Calculated properties

With PBE0-D3(BJ)//ωB97X-D3(BJ), we obtain for the gas-phase protolysis Si(CH3)3(N(CH3)2) + HBr → SiBr(CH3)3 + HN(CH3)2 a heat of reaction ΔH at 298 K of -57.0 kJ/mol.

With binary-encounter-Bethe (BEB) theory on G0W0 levels//ωB97X-D3(BJ), we obtain for gaseous GeH3Cl (name: chlorogermane) (remark: not checked against measurements) an electron energy at the peak of the ionisation cross section of 63 eV.

Calculations on a Bi-for-As substitution in Al$_4$Sb$_3$As (P-43m) (ordered alloy) with r2SCAN+rVV10 with HSE06 band edges yield a stable dopant charge state q (the only one) of 0.00 e.

With LAK on r2SCAN geometries, we obtain for an O atom (bonded to 1 In and 3 Zn; 2.87 Å from the defect) at interstitial H (charge -1; as a hydroxyl; nearest metals Zn at 2.5 Å, Zn at 2.7 Å, Zn at 2.8 Å, Zn at 2.8 Å and Ga at 3.0 Å) in amorphous oxide with a metal composition of In:Ga:Zn = 1:1:4 (remark: such values missed their lab check; a learned potential made the glass; metals trap two of the electrons, and in HSE06 such forms are almost never as stable as charge +1) a C_Q (e²qQ/h) of ¹⁷O of -1.85 MHz.

With r2SCAN+rVV10, we obtain for a metal-ferroelectric-metal stack of (001)-oriented P4mm PbZr$_{0.5}$Ti$_{0.5}$O$_3$ and Ni(001) electrodes at zero bias (film 17 cation planes thick, (Zr,Ti)O$_2$ termination, ordered-alloy model, Ni (fcc) strained to fit the film, abrupt monodomain interfaces) (remark: not checked against measurements; carriers spilled into the film in r2SCAN+rVV10, so barriers and fields reflect a pinned band edge, not the interface) an out-of-plane polarisation at the film centre normalised to the bulk value of 85 %.

With rev-vdW-DF2, we obtain for CHNH on the θ-CuAl$_2$(101) surface terminated by Al and Cu a minimum adsorbate–surface C–Al distance of 2.01 Å, a minimum adsorbate–surface C–Cu distance of 2.15 Å, a minimum adsorbate–surface N–Al distance of 1.91 Å, a minimum adsorbate–surface N–Cu distance of 2.33 Å, a d(C–H) in the adsorbate of 1.10 Å and a d(C–N) in the adsorbate of 1.37 Å.

With rev-vdW-DF2//r2SCAN+rVV10, we obtain for the reaction Cu* + Cl* + NMe3(g) → Cu vacancy + CuCl(NMe3)(g) at a top Cu atom (originally bonded to 3 Cl) on CuCl(110) (1.60 nm² cell) (remark: not checked against measurements; the whole slab distorted, so it may not be the real surface) an overall reaction energy per removed atom of 0.63 eV.

With PBEsol on r2SCAN geometries, we obtain for Pt on Ni's site in amorphous Ni55W45 (mean over sites) (remark: the same calculation in r2SCAN missed its lab check; a learned potential made the glass; only 1 site gave a value; sites were chosen for an easy hop of the host's atom) an E$_a$(vacancy hop) − E$_a$(Ni self-hop), from barrier difference minus vacancy binding of 0.23 eV.

Calculations on the breaking of the Si-O bond in a cluster model of SiO$_2$, Si(OH)$_2$F-OSi(OH)$_3$, on reaction with HF in the aqueous phase (no further explicit solvent waters, etchant at 1 M, associative pathway) with ωB97M-V/SMD//B3LYP-D4 (remark: this method missed its lab check) yield a ΔE‡_elec(gas) contribution to ΔG‡ (25 °C) of 49.6 kJ/mol, a continuum solvation contribution to the Gibbs energy of activation at 25 °C of 5.4 kJ/mol, a zero-point correction to the Gibbs free energy barrier at 25 °C of 5.2 kJ/mol, a thermal enthalpy part of the Gibbs energy barrier at 25 °C of -5.5 kJ/mol and an entropy term (-TΔS) of the free energy barrier at 25 °C of 40.5 kJ/mol.

With hybrid DFT (HSE06), we obtain for a Cu-for-Al substitution in YAG (YAG) (16a site, 6-fold coordinated by O, average neighbour distance 1.92 Å, with elemental reservoirs) (remark: not checked against measurements) a formation energy ΔE$_f$ with the Fermi level at the center of the bandgap of 6.81 eV, a defect charge state q (E$_F$ at midgap) of -1 e, an E$_{form}$ at the VBM (q = +2) of 7.14 eV, an E$_{form}$ at the VBM (q = +1) of 7.14 eV, an E$_{form}$ at the VBM (q = 0) of 7.48 eV and an E$_{form}$ at the VBM (q = -1) of 9.95 eV.

Calculations on a Ga atom (bonded to 4 O; 2.89 Å from the defect) at an O vacancy holding one H (charge -1; as H on metal; the missing O was bonded to 1 In and 2 Ga; nearest metals Ga at 1.6 Å, In at 1.7 Å, Ga at 2.2 Å, Ga at 3.3 Å and In at 3.4 Å) in amorphous indium gallium oxide with an atomic In:Ga ratio of 1:5 with LAK on r2SCAN geometries (remark: such values missed their lab check; a learned potential made the glass; metals trap two of the electrons, and in HSE06 such forms are almost never as stable as charge +1; includes a lasting rearrangement of the glass) yield a ⁷¹Ga QCC (C_Q) of 7.2 MHz.

Calculations on the reaction TiBr4* → TiBr3* + Br* on Al-terminated Al3Ti(110) precovered with 7.1 CH3 per nm² (1.4 nm² cell) with harmonic transition-state theory on RPBE//rev-vdW-DF2 (remark: an adsorbed state may be short-lived; the layer has a lower arrangement that the search missed; the search may have missed a lower arrangement of the layer; the layer is metastable; getting through the layer probably has a higher barrier; may be too fast, as any rise to the separated fragments isn't counted; the reactant is unbound in this method, so this means little) yield a decadic logarithm of the forward rate coefficient in s⁻¹ at 200 °C of -25.5, a decadic logarithm of the forward rate coefficient in s⁻¹ at 300 °C of -19.0 and a decadic logarithm of the forward rate coefficient in s⁻¹ at 400 °C of -14.5.

With rev-vdW-DF2, we obtain for the reaction SiCH3* → CH3* + Si* on Si-terminated HfSi(210) (axes b < c < a) a transition-state C–Si bond length for the bond being broken of 2.55 Å, a rigid-slab imaginary frequency at the first-order saddle point, given as a positive number of 179 cm-1, a net Bader charge on the adsorbate in the activated complex of -0.46 e and a ΔE$_{ZPE}$‡ for the forward reaction of -0.06 eV.

Calculations on the dissociation of adsorbed BH into adsorbed B and H on Rh(100) with optB88-vdW//rev-vdW-DF2 (remark: the same calculation in rev-vdW-DF2 missed its lab check; the saddle is mainly another motion than the bond's breaking) yield an E$_{TS}$ − E$_{IS}$, with the adsorbed reactant as initial state of 0.01 eV.

Calculations on V_P near the interface of HfO$_2$ with the In-terminated (001) face of InP (IF 1, upper cation-terminated (001) InP face against HfO$_2$, depth 8.0 Å in InP, NN: 4 In) with TASK (remark: one site in one model; not converged with the cell's size; the same calculation in HSE06 missed its lab check) yield a defect effective U parameter centered on charge state +2 of -0.54 eV, a defect effective U parameter centered on charge state +1 of 1.44 eV and a defect effective U parameter centered on charge state 0 of -0.32 eV.

With transition-state theory on PBEsol with r2SCAN+rVV10's prefactor, we obtain for a stepped Ag(100) surface with a single Rh adatom at a close-packed step (remark: the same calculation in r2SCAN+rVV10 missed its lab check on barriers; the adatom is metastable, as it's lower once it enters or rearranges the surface; the prefactor is assumed, and may be tenfold off) a per-path rate constant for interlayer exchange down the step at 25 °C of 1e+06 s⁻¹, a per-path rate constant for interlayer exchange down the step at 100 °C of 2.2e+07 s⁻¹, a per-path rate constant for interlayer exchange down the step at 250 °C of 6.9e+08 s⁻¹ and a per-path rate constant for interlayer exchange down the step at 400 °C of 4.7e+09 s⁻¹.

Calculations on a Na-for-Si substitution in zircon-type ZrSiO$_4$ (best-case growth conditions for incorporation, μ_Na = -2.56 eV and μ_Si = -7.11 eV with the elemental standard states as zero) with r2SCAN with HSE06 band edges (remark: not converged with the cell's size; not checked against measurements) yield an E$_{form}$ at the VBM (q = +3) of 2.77 eV, an E$_{form}$ at the VBM (q = +2) of 3.66 eV, an E$_{form}$ at the VBM (q = +1) of 4.82 eV and an E$_{form}$ at the VBM (q = 0) of 6.48 eV.

Calculations on the band of the symmetric N-C stretch of CH2 bonded to C and N (mixed with the C-C stretch of CH3 bonded to C; rock of CH3 bonded to C; the higher in wavenumber of 2 such; one mode per cell) at the reacting site before the step O-H* + O-SiH2(NEt2)* → (O)2SiH2* + HNEt2 (earlier: SiH2(NEt2)2 binds at O-H and loses NEt2 as HNEt2) on amorphous InGaZnO$_4$ with a surface OH density of 6.9 nm⁻² (A$_{cell}$ = 1.2 nm²) with DFT (PBEsol) (remark: such values missed their lab check in r2SCAN+rVV10; one small patch, and a learned potential made the glass) yield a harmonic frequency of 1016 cm-1.

Calculations on Nb diffusion along the Mo(110)/Ti-terminated TiN(111) coincidence interface (surface cell ratio 14:13, misorientation 0.8°, ε1 = 0.2% and ε2 = -2.7% in TiN) with RPBE (remark: the same calculation in r2SCAN missed its lab check; an idealized interface) yield an E(substitutional Nb) − E(most stable Nb state there) of 0.00 eV and an E(Nb_Mo + V_Mo pair) − E(most stable Nb state there) of 2.58 eV.

Calculations on B on Si's site next to Be on Si's site in 4H-SiC (P63mc) (4H polytype, charge 0, spin 1/2, on the hexagonal site of Si and the hexagonal site of Si, about C1 symmetry, nucleus: C with 1 Be at 1.81 Å and 3 Si at 1.86 Å, 3.07 Å from the atom with the most spin) with hybrid DFT (HSE06) (remark: the cell is far too small for this state) yield a ¹³C Fermi contact term a of 5.63 MHz, a b(¹³C) (where A∥ = a + 2b) of 6.22 MHz, a N↑ − N↓ in the atom's Voronoi cell of 0.058 electrons, a l = 0 projected spin population in the atom's PAW sphere of 0.002 electrons and an atomic p spin population ρ$_p$ (PAW sphere) of 0.035 electrons.

With TASK on r2SCAN+rVV10 geometries, we obtain for a polar Pca2_1 ZrO$_2$(001) slab between the (110) faces of two tungsten electrodes shorted together (8 cation planes thick, bcc W strained to fit the film, abrupt single-domain model, polarization counted from cubic fluorite, with 1/2 H added for each outermost cation at its top interface) (remark: not checked against measurements) a ΔΦ$_{Bn}$ (mean of top and bottom interfaces, up minus down polarization) of -0.10 eV.

Calculations on Ga on As's site next to Si on As's site in zinc-blende GaAs (F-43m) (charge +1, spin 1, about Cs symmetry, nucleus: As with 4 Ga at 2.45 to 2.48 Å, 3.88 Å from the atom with the most spin, mean of 2 alike) with DD-PBE0 on HSE06 geometries (remark: the ground state is unsure) yield a ⁷⁵As NQCC of 25.6 MHz and a N↑ − N↓ in the atom's Voronoi cell of 0.038 electrons.

With optB88-vdW//rev-vdW-DF2, we obtain for the reaction Al(N(CH3)2)2Br* → Al(N(CH3)2)2* + Br* on Al-terminated D023-ZrAl3(110) (remark: this method puts whole depositions too far uphill) a surface reaction energy ΔE, each adsorbate in its own cell of 0.06 eV.

With HSE06 on r2SCAN geometries, we obtain for a Ga atom (with a share of the trapped electrons; neighbours O at 1.91, 1.95 and 2.01 Å; nearest metal Ga at 2.45 Å; 1.63 Å from the defect) at an O vacancy with one H 2.5 Å away (charge -1; as H on metal; the missing O was bonded to 3 Ga; the metals nearest to the vacant site are Ga at 1.1 Å, Ga at 1.6 Å, Ga at 2.5 Å, Ga at 3.1 Å and Ga at 3.4 Å) in amorphous Ga2O3 (remark: such values missed their lab check; a learned potential made the glass; metals trap two of the electrons) a ⁷¹Ga QCC (C_Q) of -27.5 MHz and an asymmetry parameter of the nuclear quadrupole interaction of 0.43.

With hybrid DFT (HSE06), we obtain for O interstitial near the amorphous Al$_2$O$_3$/amorphous In$_3$GaZn$_2$O$_8$ interface (in a-Al$_2$O$_3$ 1.4 Å from interface 2, nearest neighbours 1 Al + 2 O when q = +2, 3 Al + 1 In when q = -2) (remark: one site in one model; shallow levels aren't counted; includes a wider rearrangement of the stack) a stable charge state at the VBM of amorphous In$_3$GaZn$_2$O$_8$ of 1 e and a charge state of lowest formation energy at the conduction band minimum of amorphous In$_3$GaZn$_2$O$_8$ of -2 e.

Calculations on a Si atom (bonded to 3 Si at 2.34 to 2.36 Å and 1 Ge at 2.37 Å; 4.9 Å from the defect's centre; 7.6 Å into the Si0.75Ge0.25 from the interface) at interstitial H (charge +1; 6.8 Å into the Si0.75Ge0.25 from the interface) in a stack of SiO$_2$/Si$_{0.75}$Ge$_{0.25}$(001) strained to Si with hybrid DFT (HSE06) (remark: one small model of the interface; the alloy is an ordered stand-in) yield a silicon partial atomic charge (IAO scheme, ground state) of 0.02 e.

With rev-vdW-DF2, we obtain for Si$_2$H$_6$* dissociation to 2 SiH$_3$* on NiSi(111) (mixed Ni/Si termination) with a CO coverage of 8.6 nm⁻² (lateral cell area: 1.16 nm²) (remark: this method missed its lab check on clean surfaces' barriers; the surface itself rearranges; the saddle has no imaginary mode on a rigid slab; the layer rearranges into a higher form than its reference, and a lower one may exist; DFT didn't follow the whole path) an E$_{TS}$ − E$_{IS}$, with the adsorbed reactant as initial state of 1.92 eV.

Calculations on amorphous indium gallium zinc oxide (In:Ga:Zn = 2:1:1 in atomic ratio) with interstitial hydrogen (171-atom model no. 3) with HSE06 (relaxed in HSE06) + transition-state theory with r2SCAN prefactors (remark: a learned potential made the glass; the activation energy is too high, to judge by measurements) yield an activation energy for defect diffusion (charge +1, 100–400 °C) of 1.28 eV and a log10 of the pre-exponential factor of the diffusion coefficient in cm²/s, q = +1, from 100 to 400 °C of -0.6.

With DD-PBE0, we obtain for an O vacancy in amorphous In-Hf oxide (In:Hf = 5:1) (remark: a learned potential made the glass; not checked against measurements; only 8 of 24 sites gave a value; in r2SCAN it would probably ionise first at most sites; a larger cell would probably lower r2SCAN's barrier at most sites) a site-to-site spread (SD) of the lowest single-jump vacancy barrier, q = 0 of 0.40 eV.

With DFT (r2SCAN), we obtain for a •N≡Si2Ga center near the Si$_3$N$_4$ interface with polar Al$_{0.25}$Ga$_{0.75}$N surfaces (within amorphous Si$_3$N$_4$, 1.3 Å from interface 1 (Al$_{0.25}$Ga$_{0.75}$N (0001), metal face, against Si$_3$N$_4$)) (remark: one site in one model; shallow levels aren't counted; the carrier is trapped on other atoms nearby) a lowest-energy charge state with the Fermi level at the Al$_{0.25}$Ga$_{0.75}$N valence band edge of 1 e and a thermodynamically stable charge state at E$_F$ = E$_{CBM}$ in Al$_{0.25}$Ga$_{0.75}$N of -1 e.

Calculations on an O atom (bonded to 3 Ga; 3.19 Å from the defect) at interstitial H (charge +1; as a hydroxyl; nearest metals Ga at 2.4 Å, Ga at 2.5 Å, Ga at 2.5 Å, Ga at 2.6 Å and In at 3.2 Å) in amorphous indium gallium oxide with an atomic In:Ga ratio of 1:1 with DFT (r2SCAN) (remark: such values missed their lab check; a learned potential made the glass) yield a C_Q (e²qQ/h) of ¹⁷O of 4.89 MHz and an asymmetry parameter of the nuclear quadrupole interaction of 0.43.

With DD-PBE0 on HSE06 geometries, we obtain for a defect pair of a N-for-O substitution and a Ca-for-Al substitution in corundum (alumina) (defect charge +1, electron spin 1/2, point symmetry ~C1) (remark: this charge is never the stable one) a sum of Al atomic spin populations of 0.02 electrons, a sum of Ca atomic spin populations of 0.00 electrons, a sum of N atomic spin populations of 0.62 electrons and a sum of O atomic spin populations of 0.36 electrons.